First-principles data

Within PBE+D3, a sheet of SnSSe (Cm) (2 layers) (remark: doubtful) is found to have an ionization energy of 6.15 eV.
W replacing Ti in Hf2TiCN2 (I4mm) (1-in-5 replacement) was studied in PET-OMAD-S (machine-learned potential), where its substitution energy equals 3.30 eV.